Calculated properties

| formula | space group | case | theory | mean atomic volume [A^3/atom] |
|---|---|---|---|---|
| Sn2Ge2SeTe3 | Cm | -2% uniaxial strain along [001] | revPBE | 30.9 |